Task: estimate the ωB97X-D3(BJ) result for gaseous Fe(NO) (name: nitrosyliron) (remark: a ground state's spin is unsure).
Answer: ZPE 0.164 eV

Task: estimate the HSE06 ΔSCF on r²SCAN+rVV10 geometries result for an O atom (in a molecule with no bond to the surface; bonded to C; one of 2 alike) of intact adsorbed CoCp(CO)2 on hydroxylated α-cristobalite SiO2(101) (single silanols, 4.9 OH/nm²) (coverage 0.61 per nm²) (remark: not checked against measurements).
Answer: core-level O 1s binding-energy shift (relative to O bonded to C in gaseous CoCp(CO)2) 0.38 eV

Q: What does harmonic free energies on optB88-vdW//rev-vdW-DF2 give for atomic Cl adlayer on Pt(111) (1.29 nm² cell) (remark: rough, and ignores reactions)?
A: The thermodynamic equilibrium coverage (T = 200 °C, p = 10 Pa Cl2) is 9.3 per nm², the thermodynamic equilibrium coverage (T = 300 °C, p = 10 Pa Cl2) is 7.8 per nm² and the thermodynamic equilibrium coverage (T = 400 °C, p = 10 Pa Cl2) is 7.8 per nm².

Task: estimate the r²SCAN result for La- and Nb-codoped o-ZrO2 (Pca2₁), La at 3.12% and Nb at 3.12% of the cation sublattice (stress-free, one quasi-random Zr30LaNbO64 cell, single domain, axis 1 the long one and 3 along the polarization as counted from fluorite) (remark: not checked against measurements).
Answer: C44 83 GPa, C55 78 GPa and C66 114 GPa

Q: What does r²SCAN give for an O atom (bonded to 1 In and 2 Ga; 3.36 Å from the defect) at interstitial H (charge -1; as H on metal; nearest metals Ga at 1.7 Å, Ga at 2.0 Å, Zn at 2.9 Å, Ga at 2.9 Å and Ga at 3.4 Å) in amorphous InGaZnO4 of low density (5.53 g/cm³) (remark: not checked against measurements; a learned potential made the glass; usually not the lowest form at this charge; includes a lasting rearrangement of the glass; without the cell's charged background, about 0.2 eV higher per unit of positive charge; with the core hole its sign may differ)?
A: The O 1s BE shift (initial state only) vs. mean O BE of the defect-free film is -0.19 eV and the initial-state O 1s core-level binding energy shift relative to the same atom in the defect-free structure is 0.26 eV.

Q: What does LDA give for titanium-doped HfO2 in the polar Pca2_1 phase, Ti on 6.25% of cation sites ((001) film at +1% biaxial strain, one quasi-random Hf30Ti2O64 cell, single domain, axis 1 the long one and 3 along the polarization as counted from fluorite) (remark: not checked against measurements)?
A: The piezoelectric tensor component e33 is -1.92 C m⁻², the piezoelectric tensor component e31 is -2.28 C m⁻², the piezoelectric tensor component e32 is -1.75 C m⁻², the piezoelectric tensor component e15 is -0.44 C m⁻² and the piezoelectric tensor component e24 is 0.64 C m⁻².

Q: What does rev-vdW-DF2 give for the reaction TiCl4* + SiH3* → TiCl3* + SiH3Cl* on Si-terminated C54-TiSi2(111) (remark: further bonds break past the saddle)?
A: The d(Ti–Cl) at the transition state for the bond being cleaved is 3.21 Å, the Cl-Si bond length in the transition state (forming bond) is 2.82 Å, the absolute value of the transition-state imaginary frequency, frozen slab is 64 cm-1, the Q_ads^TS (Bader, net) is -1.31 e and the change in forward activation energy on including zero-point energy is -0.02 eV.

Task: estimate the r²SCAN + transition-state theory with a kT/h prefactor result for V_O near the a-SiO2/a-InGaZnO4 interface (6.4 Å into the amorphous InGaZnO4 from interface 1, total charge +2, reaction: H in the O vacancy + H on a nearby anion → the vacancy + H2) (remark: one path at one site in one model; not checked against measurements).
Answer: log10 of the reverse-reaction rate per second with zero-point vibrational energy correction, 125 °C 8.3 and log10 of the reverse-reaction rate per second with zero-point vibrational energy correction, 400 °C 10.4

Q: What does B2GP-PLYP-D3(BJ)//ωB97X-D3(BJ) give for gaseous RhFCl (name: chlorofluororhodium) (remark: not checked against measurements)?
A: The vertical IP is 10.47 eV, the vertical electron affinity EA_v is 2.87 eV, the electron affinity E(optimized neutral) − E(optimized anion) is 3.01 eV and the vertical electron detachment energy of the anion is 3.28 eV.

Task: estimate the scalar-relativistic ωB97M-V result for an isolated pair of neutral Be and Ru atoms (lowest electronic state found, relative to the separate atoms) (remark: not checked against measurements).
Answer: potential energy of interaction with the atoms 1.5 Å apart 0.460 eV, potential energy of interaction with the atoms 1.6 Å apart -0.714 eV and potential energy of interaction with the atoms 1.8 Å apart -1.709 eV

Q: What does ωB97M-V//ωB97X-D3(BJ) give for the gas-phase dissociation RhMe(CO) → Rh(CO) + CH3 (remark: not checked against measurements)?
A: The BDE at 0 K is 2.12 eV.

Task: estimate the harmonic transition-state theory on rev-vdW-DF2 result for the reaction Mo(CH2CHCH2)4* + O* → Mo(CH2CHCH2)3* + CH2CH(CH2)O* on Mo(110) (remark: this method missed its lab check on barriers; only an estimate, as no saddle converged).
Answer: log10 of the forward reaction rate per site in s⁻¹ at unit coverages and 200 °C -10.3, log10 of the forward reaction rate per site in s⁻¹ at unit coverages and 300 °C -6.5, log10 of the forward reaction rate per site in s⁻¹ at unit coverages and 400 °C -3.8 and log10 of the reverse rate coefficient in s⁻¹ per surface site at 300 °C, for unit coverages of the reacting species -27.7